Simulation summary

Calculations on gamma′-AlCu3 with r2SCAN yield an a of 4.189 Å, a b lattice parameter of 5.161 Å and a lattice parameter c of 4.458 Å.
With r2SCAN, we obtain for BiCuSr (#129) an a of 4.755 Å and a lattice parameter c of 7.234 Å.
Calculations on iron replacing chromium (site 2 of 2) in SnCr2MnO6 (#146) (sublattice concentration 1/8) with r2SCAN yield an a of 5.174 Å, a lattice parameter c of 13.85 Å, a mean dopant–neighbour distance over the 6 closest atoms of 2.043 Å and a per-atom volume change ΔV/V_0 of 0.389 %.
Calculations on indium replacing manganese in MnSr2S2F2 (#115) (sublattice concentration 1/4) with r2SCAN yield an a of 3.958 Å, a lattice parameter c of 8.977 Å, a mean dopant–neighbour distance over the 4 closest atoms of 2.637 Å and a per-atom volume change ΔV/V_0 of 2.781 %.